1. Heusler TaRu2Al: revTPSS density of states within about 0.2 eV of the Fermi level 0.035 states/eV per atom
2. NiCu6Zn intermetallic (P4/mmm): vdW-DF3-opt1 density of states within about 0.2 eV of the Fermi level 0.347 states/eV per atom